Simulation summary

We ran r2SCAN on ZrGa2 in contact with InAs(110) and found that its interface energy is 0.76 J/m².
When ZrB2 on InGaP2(110) is calculated with r2SCAN, the interface energy is 1.29 J/m².
When Pb in contact with 6H-SiC(000-1) is calculated with r2SCAN, the interface energy is 2.08 J/m².
We ran r2SCAN on Er5Ga3 in contact with InGaP2(001) and found that its interface energy is -2.15 J/m².
When HfGe in contact with 3C-SiC(110) is calculated with r2SCAN, the interface energy is 2.19 J/m².
When WB in contact with SiGe(001) is calculated with r2SCAN, the interface energy is 1.92 J/m².
We ran r2SCAN on Nb on ZnO(10-10) and found that its interface energy is -0.74 J/m².
When Mg3La in contact with AlN(10-10) is calculated with r2SCAN, the interface energy is 1.41 J/m².
We ran r2SCAN on Lu in contact with InP(110) and found that its interface energy is -4.01 J/m².
We ran r2SCAN on Ta2Si in contact with diamond(001) and found that its interface energy is 4.01 J/m².
We ran r2SCAN on Pd2B on AlGaN2(10-10) and found that its interface energy is 1.21 J/m².
We ran r2SCAN on TaNi2Ga in contact with Si(110) and found that its interface energy is 0.44 J/m².